intermetallic YNiCu₄ in P-6m2, (10-11) surface, Cu-terminated, with Cu and Ni beneath
functional: r2SCAN meta-GGA
work function: 4.3 eV

La₂MnRh₃Ge₄ (lanthanum manganese rhodium germanide) in P-4m2, neutral La monovacancy, La-rich
functional: r2SCAN meta-GGA
formation energy of the unrelaxed defect: 4.14 eV
change in total magnetic moment: 0.0 μ_B

Mg₂Ir₅GaB₂ (magnesium iridium gallium boride) in P4/mbm, (100) surface, Ir-terminated, with Mg beneath
functional: r2SCAN meta-GGA
mean in-plane tensile surface stress: 2.4 N/m

ZnₓMg₁₋ₓGeP₂ (x = 0.5) in I-42d, random mixed crystal
functional: r2SCAN meta-GGA
formation energy from the elements: -0.3 eV/atom

RbH₂I₃O₉ in P1, interstitial H, in equilibrium with the phases into which the crystal would decompose
functional: r2SCAN with HSE06 band edges
defect formation energy at mid-gap: 1.23 eV

Ba2Ca2Ni3C5 in C2/m, (001) surface, ending in Ba over C
functional: r2SCAN meta-GGA
mean in-plane tensile surface stress: 0.3 N/m

CdCuAgSiSe₄ in I-4, Sr on the Ag site, in the growth that favours it most
functional: r2SCAN with HSE06 band edges
formation energy at the VBM for charge state +1: 0.88 eV
formation energy at the VBM for charge state 0: 2.23 eV

BiF₅ (bismuth fluoride) in I4/m, (110) surface, F-terminated, with F and BiF beneath
functional: r2SCAN+rVV10
mean in-plane tensile surface stress: -0.1 N/m